the gas-phase dissociative electron attachment e⁻ + InHF2 → InHF + F⁻ by ωB97M-V//ωB97X-D3(BJ) (remark: not checked against measurements) → thermochemical threshold at 0 K 1.44 eV